Calculations on Cs2 S2 Sb1 (space group C2/m, No. 12) with r2SCAN+rVV10 yield a theoretical density of 3.72 g/cm³, an energy above the lowest-energy combination of other phases of 58 meV/atom and an atomization energy per atom of 3.16 eV per atom. With PBE, we obtain for Cr3 Fe1 S6 (space group R-3, No. 148) a magnetic moment per atom of 0.20 μB per atom. Calculations on B4 Nb3 (space group Immm, No. 71) with r2SCAN yield a magnetic moment per atom of 0.00 μB per atom. With HSE06, we obtain for RbAuO (space group I4/mmm) a calculated direct gap E_g^dir of 2.81 eV. Calculations on KNaCoO3 (space group Cc) with r2SCAN+rVV10 yield a magnetic moment per atom of 0.00 μB per atom. Calculations on Hg2 O1 (space group C2/c, No. 15) with r2SCAN+rVV10 yield a calculated electronic band gap of 0.27 eV. With r2SCAN, we obtain for (SF3)(SOF2)(SO3F) (space group P1) a mean atomic volume of 15.4 Å3/atom. Calculations on Heusler LuPd2In with PBE yield a theoretical density of 10.96 g/cm³, an atomization energy per atom of 4.30 eV per atom and a DOS(E_F) of 0.47 per eV per atom.